DFT results

Task: estimate the r2SCAN+rVV10 result for cubic HfNi4Li (F-43m).
Answer: average volume per atom 12.3 Å³ per atom

Q: What does EAM (force field) give for tetragonal PdCu2Al3 (P4/mmm) (+1.6% biaxial strain in the (001) plane, other dimensions held) (remark: doubtful: it relaxed to a cell whose proportions differ from the given one's by over 8%)?
A: The energy relative to the unstrained structure is 4.642 meV per atom and the average in-plane stress (σxx + σyy)/2 (tensile > 0) is 3.024 GPa.

Q: What does SevenNet-l3i5 (machine-learned potential) give for monoclinic AgBi2F8 (C2/m)?
A: The E_form is -2.10 eV per atom.

Task: estimate the TM result for orthorhombic Sc2Hf6AsP3 (Amm2) (remark: doubtful: it includes the strain energy of another functional's geometry).
Answer: E_form -0.94 eV per atom

Q: What does HSE give for CsCrSb2S7 (C2)?
A: The average volume per atom is 31.6 Å³ per atom.

Task: estimate the GGA-PBEsol result for tetragonal V4Ta5 (I4/mmm).
Answer: E_form 0.04 eV per atom

Task: estimate the mTASK result for triclinic C26H26S2 (P-1) (at 1 GPa).
Answer: calculated VBM–CBM gap 3.00 eV

Q: What does GGA-PBEsol give for rhombohedral MgAl2PbO6 (R3)?
A: The εs is 13.5.